Calculated properties

crystal & symmetry & theory & remark & directional harmonic mean hole mass ⟨1/m_h*⟩⁻¹ [m_0] \\
\hline
TaSbO5 & I4mm & DFT (PBE) & doubtful & 1.499 \\
Ge2Sb2S2Te3 & Cm & DFT-LDA & doubtful: the gap is so narrow that the bands may be inverted & 0.235 \\
2H-PbI2 & - & PBE+D3(BJ) & - & 0.696 \\
orthorhombic ZnGeN2 & Pna21 & DFT (PBE) & - & 0.442 \\
La2ReO5 & P4/n & DFT (PBE) & - & 2.109 \\
Sc3AlO6 & Pm & DFT (PBE) & doubtful & 1.171 \\
K3PBr6 & Fm-3m & vdW-DF-cx & - & 1.277 \\
Cs3KAg2Sb2 & Pm & mBJ & doubtful & 2.455 \\